DFT results

With PBE, we obtain for Ba2AlSb [Amm2] a density of states within about 0.2 eV of the Fermi level of 0.591 states/eV per atom and a mean Fermi velocity of 2.654 10⁵ m/s.

With PBEsol, we obtain for B2 CuPd (remark: doubtful) a density of states within about 0.2 eV of the Fermi level of 0.705 states/eV per atom.